Computed values

RuMoWTiO8 in Pm, on the lattice of HfMoWTiO8; PBEsol; density of states within about 0.4 eV of the Fermi level 0.483 states/eV per atom